Calculated properties

crystal; space group; case; theory; remark; result
AgRbPS3; #2; -; r2SCAN meta-GGA; -; net moment 0.00 μB/atom
KAuSe2; P4/mbm; (210) surface; r2SCAN+rVV10; may be polar; surface energy 0.45 J/m2